First-principles data

Within DFT-r2SCAN, RuCo7 in Pmmm is found to have a volume of 11.3 Å³ per atom.

Within DFT (LDA), ordered TiTaSe3.5Te0.5 in Pm (at the lattice parameters of Hf2Ta2Se7Te) is found to have a calculated band gap of 0.00 eV.

Within optB88-vdW, SnPbS2 in Amm2 ((001)-plane biaxial strain: +2%, cell clamped out of plane) (remark: doubtful: the k-points may have missed a band edge, or a crossing of bands) is found to have a calculated band gap of 0.90 eV. When unstrained SnPbS2 (Pnma) is measured, the optical gap is 1.05 eV.

RbLaV2O6 in Fm-3m was studied in DFT-PBEsol, where its density of states within about 0.2 eV of the Fermi level equals 0.327 states/eV per atom.

Within PET-OMAD-S (machine-learned potential), In3Ag2Co2Sb3 in P3m1 (at 8 GPa) is found to have a volume of 19.1 Å³ per atom.

Within HLE16, Ag2SbInTe4 in C2 (at the lattice parameters of Ag2SbGaTe4) (remark: doubtful) is found to have an electron effective mass of 0.56 electron masses.

Within PET-OMat-S (machine-learned potential), ordered PdGeTe0.5Se0.5 in P2_1 is found to have a shear modulus (Hill average) of 29.80 GPa, a Young's modulus (Hill average) of 80.61 GPa, a Poisson's ratio (Hill average) of 0.352, a longitudinal speed of sound in a polycrystal of 4.137 km/s, a transverse speed of sound in a polycrystal of 1.974 km/s and an elastic Debye temperature of 241.8 K.

CsK2AsO4 in I-42m (+1% uniaxial strain along [110], other dimensions held) was studied in DFT-HSE06, where its calculated smallest direct gap equals 5.165 eV, its hole mass (harmonic mean over directions) equals 3.885 m_e, its energy relative to the unstrained cell equals 0.153 meV/atom and its uniaxial stress, positive in tension equals 0.448 GPa.

In2Al10AsP7Sb4 in Cm was studied in DFT-PBEsol, where its volume equals 24.2 Å³ per atom.

Sn2GePb in I-42d (+1.5% uniaxial strain along [001]) was studied in DFT-PBEsol, where its volume equals 32.9 Å³ per atom.

Al2Pd in Fm-3m (-1% (110) biaxial strain) was studied in HSE12s, where its density of states within about 0.2 eV of the Fermi level equals 0.327 states/eV per atom, its mean Fermi velocity equals 12.40 10⁵ m/s, its energy relative to the unstrained cell equals 2.245 meV/atom and its mean in-plane stress, positive in tension equals -2.016 GPa.

Zn2SnGeW2O12 in P-3 was studied in DFT-HSE06, where its calculated smallest direct gap equals 3.946 eV.

Within rSCAN, ZrTiVN3 in P-3m1 (P-3m1 order with 33% unlike pairs) (remark: doubtful: it includes the strain energy of another functional's geometry) is found to have an energy relative to the P3m1 order of -3.087 meV/atom.

Within DFT-r2SCAN, CuAu-ordered CuInS2 in P-4m2 is found to have an onset of strong absorption (10 per μm) of 1.930 eV, a reflectance at 589 nm of 26.15 %, a refractive index at 589 nm of 2.922, an extinction coefficient at 589 nm of 0.666, a refractive index at 193 nm of 2.116 and an extinction coefficient at 193 nm of 2.010. In the lab, CuInS2 (chalcopyrite, I-42d) shows a refractive index of 2.6.

Within DFT-HSE06, ordered Hf0.25Zr0.75CoNiIn in P-43m is found to have a magnetic moment of 0.50 μB per atom.

MoLi2Te4 in I-42m was studied in r2SCAN+rVV10 (remark: doubtful: the gap is so narrow that the bands may be inverted), where its electron effective mass equals 0.42 electron masses.

Within SCAN+rVV10, ZrW2S5Te in P3m1 is found to have a formation energy of -0.90 eV per atom.

V5Nb in P-3m1 was studied in WC, where its density of states within about 0.2 eV of the Fermi level equals 1.649 states/eV per atom.

Within DFT-PBEsol, Ag3SH2 in Immm is found to have a formation energy of 0.18 eV per atom.

MnIr3Al2 in P-3m1 (spins parallel) was studied in DFT-PBEsol, where its volume equals 13.4 Å³ per atom.

LaKSiSe2S2 in P2_1 was studied in DFT-HSE06, where its mean distance from the La site to its 7 nearest neighbours equals 3.021 Å.

Cr6N in P-31m was studied in DFT-PBEsol, where its density equals 7.347 g/cm³, its mean distance to the nearest neighbour equals 1.893 Å, its lattice constant a equals 4.486 Å, its lattice constant c equals 4.228 Å and its mean distance from the Cr site to its first shell of neighbours equals 1.893 Å.

Ti2CoNiGe2 in Pmc21 was studied in DFT-PBEsol, where its calculated band gap equals 0.00 eV.

Within DFT (LDA), PbSi4C in P3m1 is found to have a calculated band gap of 0.00 eV.